When Cr3Si-type Mo₃Si (-4.5% uniaxial deformation along [001], cell otherwise fixed) is calculated with DFT (PBEsol), the total energy per atom referenced to zero strain is 52.83 meV/atom and the stress along the uniaxial loading direction (positive for tension) is -27.45 GPa. When B5 Bi2 P2 Sb1 (R3m, rhombohedral) (-3.6% (112̄0) biaxial strain, out-of-plane dimension fixed) is calculated with PET-OMat-S (machine-learned potential), the total energy per atom referenced to zero strain is 38.66 meV/atom and the average of the two in-plane principal stresses (tension taken as positive) is -11.17 GPa. When InGa3Te2Se2 (Cm) (-3% uniaxial strain along [010]) is calculated with r2SCAN+D3(BJ), the total energy per atom referenced to zero strain is 6.472 meV/atom and the stress along the uniaxial loading direction (positive for tension) is -2.393 GPa. We ran PET-OMAD-S (machine-learned potential) on scheelite-type NaO4I (I41/a) (+0.5% biaxial strain in the (001) plane) and found that its total energy per atom referenced to zero strain is 0.114 meV/atom and its average of the two in-plane principal stresses (tension taken as positive) is 0.250 GPa.